DFT results

monoclinic hafnia (P21/c), Os on the Hf site, charge +1, spin 3/2, about C1 symmetry, nucleus: Hf with 7 O at 2.03 to 2.33 Å, 3.37 Å from the atom with the most spin | DFT-HSE06 (remark: hardly checked against measurements for such a metal; the isotropic part lacks core polarization) | isotropic component of the ¹⁷⁷Hf hyperfine tensor: 7.64 MHz | axial part (A∥ − A_iso)/2 of the ¹⁷⁷Hf hyperfine tensor: 0.53 MHz
HfZrO4 (HZO) (Pc), La on the Hf site paired with a H interstitial defect, polar orthorhombic phase, Hf and Zr in alternate (001) planes, charge -1, spin 1/2, about C1 symmetry, nucleus: Hf with 7 O at 2.07 to 2.20 Å, 3.39 Å from the atom with the most spin | PBEsol on HSE06 geometries (remark: hardly checked against measurements for such a metal; this charge is never the stable one; the isotropic part lacks core polarization) | isotropic component of the ¹⁷⁷Hf hyperfine tensor: -3.66 MHz | axial part (A∥ − A_iso)/2 of the ¹⁷⁷Hf hyperfine tensor: 2.05 MHz